DFT results

When the band of the rock of CH3 bonded to C (mixed with the motion of the slab's own bonds; skeletal bend at Mo bonded to three N and Si; the 5th highest in wavenumber of 5 such; one mode per cell) at the reacting site after the step Si-H* + Mo(NtBu)2(NMe2)2 → Si-Mo(NtBu)2(NMe2)* + HNMe2 on Si(100)-(2×1):H with one H bonded to each Si of every dimer (in-plane cell area of 1.2 nm²) is calculated with r2SCAN+rVV10 (remark: the product may have lower forms; less sure, as it couples to atoms that were held), the relative contribution of the named vibration to the band is 24 %.

When the band of the bend of OH bonded to Si (mixed with the Si-O stretch of OH bonded to Si; motion of the slab's own bonds; the 3rd highest in wavenumber of 3 such; 2 modes per cell) at the reacting site before the step O-H* + SiMe3(OMe) → O-SiMe2(OMe)* + CH4 on amorphous SiO2 with 4.1 OH per nm² (1.5 nm² cell) is calculated with r2SCAN+rVV10 (remark: one small patch, and a learned potential made the glass), the relative contribution of the named vibration to the band is 59 %.

We ran r2SCAN+rVV10 on the band of the skeletal bend at C bonded to two C, N and two W (mixed with the symmetric W-C stretch of C bonded to two C, N and two W; the 3rd highest in wavenumber of 3 such; one mode per cell) at the reacting site after the step aniline → NHPh* + H* (aniline dissociates at a bond to H) on bare W(110) (1.1 nm² cell) (remark: the product may have lower forms) and found that its relative contribution of the named vibration to the band is 22 %.

We ran r2SCAN+rVV10 on the band of the skeletal bend at C bonded to Mo and O (mixed with the skeletal bend at Mo bonded to five C and N; one mode per cell) at the reacting site after the step Mo(CO)6 → Mo(CO)5* + CO on β-Si3N4(0001) with 6.0 NH2 and 6.0 NH per nm² (1.5 nm² cell) (remark: the product may have lower forms) and found that its relative contribution of the named vibration to the band is 61 %.

We ran r2SCAN+rVV10 on the band of the bend of OH bonded to two Zn (mixed with the twist of SiH2 bonded to two O; the higher in wavenumber of 2 such; one mode per cell) at the reacting site after the step O-H* + O-SiH2(NEt2)* → (O)2SiH2* + HNEt2 (earlier: SiH2(NEt2)2 binds at O-H and loses NEt2 as HNEt2) on amorphous InGaZnO4 with 6.9 OH per nm² (1.2 nm² cell) (remark: one small patch, and a learned potential made the glass; the product may have lower forms) and found that its relative contribution of the named vibration to the band is 51 %.

We ran r2SCAN+rVV10 on the band of the rock of CH3 bonded to C (mixed with the twist of CH2 bonded to C and Zn; the lower in wavenumber of 2 such; 2 modes per cell) at the reacting site after the step O-H* + ZnEt2 → O-ZnEt* + C2H6 on OH-covered monoclinic HfO2(-111) (2.3 terminal OH nm⁻², 2.3 bridging OH nm⁻²) (in-plane cell area of 1.3 nm²) (remark: the product may have lower forms) and found that its relative contribution of the named vibration to the band is 52 %.

We ran r2SCAN+rVV10 on the band of the bend of CH bonded to two C and Co (mixed with the C-C stretch of CH bonded to two C and Co; the 4th highest in wavenumber of 6 such; 2 modes per cell) at the reacting site after the step CoCp(CO)2 → Co(C5H5)(CO)* + CO* on bare ruthenium (0001) substrate (in-plane cell area of 1.0 nm²) (remark: the product may have lower forms) and found that its relative contribution of the named vibration to the band is 55 %.

We ran r2SCAN+rVV10 on the band of the rock of CH3 bonded to Si (mixed with the antisymmetric Si-C stretch of CH3 bonded to Si; the 2nd highest in wavenumber of 3 such; 2 modes per cell) at the reacting site before the step SiMe3* → SiMe2* + Me* (earlier: SiMe3(NMe2) dissociates at its bond to NMe2) on bare iridium (111) substrate (in-plane cell area of 1.0 nm²) and found that its relative contribution of the named vibration to the band is 63 %.